Computed values

Task: estimate the LAK on r2SCAN geometries result for an O atom (bonded to 1 In, 1 Ga and 1 Zn; 3.48 Å from the defect) at an O vacancy holding one H (charge -1; as H on metal; the missing O was bonded to 1 In and 2 Zn; nearest metals In at 1.7 Å, Zn at 1.8 Å, Zn at 1.9 Å, Zn at 2.5 Å and Zn at 3.2 Å) in low-density a-InGaZnO4 model with ρ = 5.24 g·cm⁻³ (remark: such values missed their lab check; a learned potential made the glass; metals trap two of the electrons, and in HSE06 such forms are almost never as stable as charge +1).
Answer: quadrupole coupling C_Q of ¹⁷O 5.20 MHz